{"compound": "amorphous SiO2 surface with Si-CH3 species at an areal density of 4.1 nm⁻²", "system": "Cl atom (bonded to Hf; Cl-Hf 2.40 Å; one of 2 alike) of intact adsorbed HfCl4, surface coverage 0.69 nm⁻²", "method": "HSE06 ΔSCF on r2SCAN+rVV10 geometries", "remark": "its lab check passed, but had no case like this; one small patch, and a learned potential made the glass; at best metastable, as a reacted form is lower", "chlorine 2p3/2 ionisation energy referred to the adsorbate-free surface's vacuum level after calibration against a single measured line [eV]": 203.20}
{"compound": "p(2×2)-O/Ir(111) (0.25 ML, fcc hollow)", "system": "Cl atom (bonded to Si; one of 2 alike) of intact adsorbed SiH2Cl2, surface coverage 0.98 nm⁻²", "method": "PBEsol ΔSCF on r2SCAN+rVV10 geometries", "remark": "its lab check passed, but had no case like this; at best metastable, as a reacted form is lower", "EB(Cl 2p3/2) (EF = 0, calibrated to one experimental line) [eV]": 199.66}
{"compound": "bare α-Al2O3(0001)", "system": "Cl atom (bonded to Ta, and to Al of the surface; one of 3 alike) of intact adsorbed TaCl5, coverage 0.73 per nm²", "method": "HSE06 ΔSCF on r2SCAN+rVV10 geometries", "remark": "its lab check passed, but had no case like this", "chlorine 2p3/2 ionisation energy referred to the adsorbate-free surface's vacuum level after calibration against a single measured line [eV]": 204.79}
{"compound": "clean Si(100)-p(2×2) surface with asymmetric dimers", "system": "Cl atom (in ClSi; bonded to Si) of reacted SiCl2 (split into ClSi (on Si) and Cl (on Si)), surface coverage 0.85 nm⁻²", "method": "HSE06 ΔSCF on r2SCAN+rVV10 geometries", "remark": "its lab check passed, but had no case like this; other products may be lower", "chlorine 2p3/2 ionisation energy referred to the adsorbate-free surface's vacuum level after calibration against a single measured line [eV]": 204.33}
{"compound": "hydroxylated monoclinic HfO2(001), with 7.6 bridging OH per nm²", "system": "Cl atom (in Cl3Hf; bonded to Hf, and to Hf of the surface; accepting an H bond from O) of the adsorbed product of the step O-H* + HfCl4 → O-HfCl3* + HCl, coverage 0.95 per nm²", "method": "HSE06 ΔSCF on r2SCAN+rVV10 geometries", "remark": "its lab check passed, but had no case like this; the product may have lower forms", "chlorine 2p3/2 ionisation energy referred to the adsorbate-free surface's vacuum level after calibration against a single measured line [eV]": 204.21}
{"compound": "bare Ru(0001)", "system": "Cl atom (in ClTi; bonded to Ti) of the adsorbed product of the step TiCl2* → TiCl* + Cl* (earlier: TiCl4 dissociates at its bond to Cl, then the fragment gives Cl to the face), coverage 0.99 per nm²", "method": "RPBE ΔSCF on r2SCAN+rVV10 geometries", "remark": "its lab check passed, but had no case like this; the product may have lower forms; a charge-transfer final state, so the main line may lie higher", "EB(Cl 2p3/2) (EF = 0, calibrated to one experimental line) [eV]": 197.97}
{"compound": "clean Mo(110)", "system": "Cl atom (bonded to 3 Mo of the surface) of reacted ClF3 (split into Cl (on Mo) and 3 × F (on Mo)), surface coverage 0.89 nm⁻²", "method": "PBEsol ΔSCF on r2SCAN+rVV10 geometries", "remark": "its lab check passed, but had no case like this; other products may be lower", "EB(Cl 2p3/2) (EF = 0, calibrated to one experimental line) [eV]": 199.46}